When intermetallic Sc4AgAu2Zn in No. 166 is calculated with r2SCAN meta-GGA, the Re(ε) at 633 nm is -1.0 and the imaginary permittivity ε″ at 633 nm is 7.6.
We ran r2SCAN meta-GGA on Y4MgAl3 in P4/mmm and found that its average QTAIM charge of Y is 1.28 e, its average QTAIM charge of Mg is 0.56 e and its average QTAIM charge of Al is -1.90 e.